Computed values

compound & symmetry & method & calculated band gap [eV] \\
\hline
CsNiCrBr6 & F-43m & r2SCAN+U & 0.13 \\